First-principles data

[r²SCAN] a-InGaZnO4 obtained at a quenching rate of 270 K ps⁻¹, O atom (bonded to 3 In and 1 Zn; 3.40 Å from the defect) at interstitial H (charge -1; as H on metal; nearest metals In at 1.8 Å, Zn at 2.0 Å, Zn at 2.5 Å, Ga at 3.2 Å and Zn at 3.2 Å) (remark: such values missed their lab check; a learned potential made the glass; usually not the lowest form at this charge; includes a lasting rearrangement of the glass): quadrupole coupling C_Q of ¹⁷O = 2.85 MHz, field-gradient asymmetry η = 0.72